Calculated properties

| compound | space group | system | theory | remark | result |
|---|---|---|---|---|---|
| cubic niobium | Im-3m, no. 229 | Se_Nb at the (112) CTB, after sliding sideways from the ideal structure | DFT-r2SCAN | - | Bader charge of Se at the site nearest the fault plane -1.18 e; d_min(Se–X) at the site nearest the fault plane, X = any neighboring atom 2.788 Å; net atomic charge of Se from Bader analysis, far from the fault -1.18 e; d_NN(Se) far from the fault 2.855 Å; defect relaxation volume away from the fault, in the bulk-like region -2.9 Å³ |
| gaseous Fe(CO)3(PH3) | - | name: tricarbonyl(phosphine)iron | CCSD(T)//ωB97X-D3(BJ) | not checked against measurements; a ground state's spin is unsure; spin-contaminated | vertical ionization energy 7.45 eV; adiabatic ionization energy 6.86 eV; EA_vert 1.03 eV; adiabatic electron affinity EA_ad 1.83 eV |
| monoclinic hafnia | P21/c, no. 14 | Cu–S defect pair (Cu_i–S_O), charge 0, spin 1/2, on the O site with 3 Hf at a mean 2.08 Å, about C1 symmetry, nucleus: Hf with 7 O at 2.08 to 2.25 Å and 1 Cu at 2.84 Å, 2.84 Å from the atom with the most spin | PBEsol on HSE06 geometries | hardly checked against measurements for such a metal; this charge is never the stable one; the orbital term is left out, and may be large; the isotropic part lacks core polarization | ¹⁷⁷Hf isotropic hyperfine parameter a_iso -3.51 MHz; dipolar ¹⁷⁷Hf hyperfine coupling constant T (A∥ = a_iso + 2T) 2.51 MHz |
| amorphous InGaZnO_x (In/Ga/Zn molar ratio 2/3/1) | - | In atom (bonded to 6 O at 2.17 to 2.28 Å), defect-free, quenched sample 8 | LAK on r2SCAN geometries | such values missed their lab check, which had only other elements; a learned potential made the glass; the sign means little, as η is near 1 | ¹¹⁵In quadrupolar coupling constant C_Q -82 MHz |
| near-interface V_O–H defect in the o-Hf0.5Zr0.5O2(100)/a-Al2O3 stack | - | 0.0 Å into the amorphous Al2O3 from interface 1 | DFT-HSE06 | one site in one model; a lower structure may be missing; the passivant doesn't stay bonded at the defect; its depth differs with its charge; not checked against measurements | energy of the passivation reaction with H2 molecules (negative if exothermic), Fermi energy at mid-gap of o-phase Hf0.5Zr0.5O2 -0.80 eV |
| zinc blende AlN with Mg on 12.5% of the cation sites and compensating vacancies on 4.17% of the N sites | - | stress-free, one quasi-random Al42Mg6N46 cell | DFT (LDA) | not checked against measurements | energy above the wurtzite phase 76.5 meV per formula unit |
| CuCl(110) | - | ligand transfer Cl* + HI → I* + HCl, which hands I to a top Cu atom (originally bonded to 3 Cl), 1.60 nm² cell | transition-state theory on ωB97M-V//r2SCAN+rVV10 | r2SCAN+rVV10 missed its lab check on barriers; a lower path may exist; the whole slab distorted, so it may not be the real surface | log10 of the pseudo-first-order rate constant in s⁻¹ per free site, from the gas at 1 Torr and 150 °C 0.3; log10 of the pseudo-first-order rate constant in s⁻¹ per free site, from the gas at 1 Torr and 250 °C 0.6; log10 of the pseudo-first-order rate constant in s⁻¹ per free site, from the gas at 1 Torr and 350 °C 0.7; log10 k_ads→TS (s⁻¹) at 150 °C, adsorbed state as reactant 6.7; log10 k_ads→TS (s⁻¹) at 250 °C, adsorbed state as reactant 7.7; log10 k_ads→TS (s⁻¹) at 350 °C, adsorbed state as reactant 8.3 |
| otherwise clean InAs(111)B-2×2 | - | reaction H* → H(g) (desorption of a radical) at a surface As adatom, a neighbouring As bears nothing, 1.92 nm² cell | rev-vdW-DF2//r2SCAN+rVV10 | not checked against measurements; includes a rearrangement of the surface; the surface rearranged as it relaxed | energy cost of desorption 1.40 eV |
| bare Ge(100) p(2×2) surface with tilted dimers | - | N atom (in C6H18N3Zr; bonded to 2 C and Zr, and to Ge of the surface) of the adsorbed product of the step Zr(NMe2)4 → Zr(NMe2)3* + NMe2*, coverage 0.78 per nm² | PBEsol ΔSCF on r2SCAN+rVV10 geometries | not checked against measurements; the product may have lower forms | N 1s core-level shift relative to N bonded to 2 C and Zr in gas-phase Zr(NMe2)4 1.00 eV |
| Aurivillius-phase SrBi2Ta2O9 | Cmc21 | Ba on Ta's site | DD-RSH-CAM | - | max. stable charge state q 1 e; lowest stable net charge -3 e |
| amorphous In-Ga-Zn oxide (In:Ga:Zn = 3:2:1) | - | In atom (bonded to 5 O; 3.67 Å from the defect) at an O vacancy (charge 0; the missing O was bonded to 3 In and 1 Zn; nearest metals In at 1.9 Å, Zn at 1.9 Å, In at 2.1 Å, In at 3.2 Å and Zn at 3.5 Å) | DFT-r2SCAN | such values missed their lab check, which had only other elements; a learned potential made the glass; it may ionize in a larger cell | ¹¹⁵In quadrupolar coupling constant C_Q -107 MHz; electric field gradient asymmetry parameter 0.63 |
| clean Ta(110) | - | ordered monolayer of the alcohol C12H26O (R-OH → RO* + ½ H2, R = dodecyl) | BEEF-vdW on rev-vdW-DF2 geometries | this kind of calculation missed its lab check | SAM packing density with the lowest energy per adsorbate (3.72 vs 4.35 vs 5.21) 4.35 molecules/nm² |